DFT results

## YCu2 (space group P6/mmm)
r2SCAN meta-GGA results
fraction of incident solar radiation absorbed by a flat surface: 28 %
plasmonic quality factor −ε_1/ε_2 at 555 nm: 1.76
reflectance R at λ = 555 nm: 74 %
T_vis (daylight, 10 nm thick film): 50 %
difference in reflectivity between polarization directions at a wavelength of 555 nm: 11 points
E_p,mid/E_p,max of the three principal plasma energies: 1

## PtLi2P (space group R3m, #160)
r2SCAN meta-GGA results
fraction of incident solar radiation absorbed by a flat surface: 47 %
plasmonic quality factor −ε_1/ε_2 at 633 nm: 0.79
reflectance R at λ = 633 nm: 56 %
T_vis (daylight, 10 nm thick film): 59 %
difference in reflectivity between polarization directions at a wavelength of 633 nm: 50 points
E_p,mid/E_p,max of the three principal plasma energies: 1

## Ni2SbTe (space group P-6m2)
r2SCAN+rVV10 results
fraction of incident solar radiation absorbed by a flat surface: 34 %
plasmonic quality factor −ε_1/ε_2 at 800 nm: 0.86

## Co2YSi2 (space group I4/mmm, #139)
r2SCAN meta-GGA results
fraction of incident solar radiation absorbed by a flat surface: 45 %
plasmonic quality factor −ε_1/ε_2 at 633 nm: 0.19
reflectance R at λ = 633 nm: 49 %
difference in reflectivity between polarization directions at a wavelength of 633 nm: 23 points
E_p,mid/E_p,max of the three principal plasma energies: 0.68

## LuRh3B (space group Pm-3m)
r2SCAN+rVV10 results
fraction of incident solar radiation absorbed by a flat surface: 48 %
plasmonic quality factor −ε_1/ε_2 at 633 nm: 0.00
reflectance R at λ = 633 nm: 53 %
T_vis (daylight, 10 nm thick film): 16 %
difference in reflectivity between polarization directions at a wavelength of 633 nm: 0 points
average interband ε_2 from 800 to 2500 nm: 14.8

## CaPdPb (space group P-62m)
r2SCAN meta-GGA results
fraction of incident solar radiation absorbed by a flat surface: 43 %
plasmonic quality factor −ε_1/ε_2 at 633 nm: 0.00
reflectance R at λ = 633 nm: 54 %
T_vis (daylight, 10 nm thick film): 24 %
difference in reflectivity between polarization directions at a wavelength of 633 nm: 12 points
E_p,mid/E_p,max of the three principal plasma energies: 0.78

## δ′-NbN (space group P63/mmc)
r2SCAN meta-GGA results
fraction of incident solar radiation absorbed by a flat surface: 56 %
T_vis (daylight, 200 nm thick film): 0.0 %

## Hf2BaSe4 (space group C2/m, #12)
r2SCAN+rVV10 results
fraction of incident solar radiation absorbed by a flat surface: 62 %
plasmonic quality factor −ε_1/ε_2 at 633 nm: 0.00
reflectance R at λ = 633 nm: 17 %
visible light transmittance of a 10 nm thick film: 66 %